Calculated properties

compound, space group, functional, remark, volume [Å³/atom]
Mg4In5Ga, P-1, PET-OMat-S (machine-learned potential), -, 23.5
BaCaSb, P4/nmm, r2SCAN+SOC, -, 37.2
Ca8SnPbO10, P4, DFT-PBEsol, -, 14.3
PdAg, P-6m2, EAM (force field), -, 15.8
Cr3C, Pnma, MACE-MPA-0 (machine-learned potential), -, 9.6
RuAl6Si2, P-62m, DFT-r2SCAN, -, 15.8
Rh2Co3Ni, C2/m, DFT-HSE06, doubtful, 12.8
Ba4PoI4, C2/m, PET-MAD-S 1.6 (machine-learned potential), -, 47.4
PrAlH6, R-3m, DFT-PBEsol, -, 8.7
vacancy-ordered double perovskite cesium hexabromostannate(IV), -, DFT-PBEsol, -, 35.1
Ag2Cu7, R-3, PET-OMat-S (machine-learned potential), -, 13.2
Cd2HgTe3, Imm2, DFT-HSE06, -, 35.3
Cu3Co2Pt4, C2/m, DFT-r2SCAN, -, 13.4
LuCl2Br, C2/m, PET-MAD-S 1.6+D3(BJ) (machine-learned potential), -, 29.9
Sc10Ag8SnSi, I4/mmm, DFT-PBEsol, -, 19.4
Si3CSn2, Cm, DFT-r2SCAN, -, 20.3